First-principles data

compound; symmetry; system; theory; softest optical mode frequency at q = 0 (negative if unstable) [cm⁻¹]
zinc-blende InP; F-43m; -2% uniaxial strain along [110]; Vashishta (force field); 323.8